compound; space group; case; functional; remark; result
NiMn2Cr; Fm-3m; chromium-site niobium, 1 in 8; r²SCAN; doubtful; "density of states within about 0.4 eV of the Fermi level 0.583 states/eV per atom; spin polarisation near the Fermi level 4.13 %; net spin moment of the cell 44.75 μB; largest spin moment on one atom 3.788 μB"
TaCo2In; Fm-3m; -; PBEsol; -; "density of states within about 0.4 eV of the Fermi level 0.564 states/eV per atom; spin polarisation near the Fermi level -9.28 %; shear modulus (Hill average) 90.62 GPa; Young's modulus (Hill average) 236.8 GPa; elastic constant C11 287.7 GPa; elastic constant C12 162.3 GPa"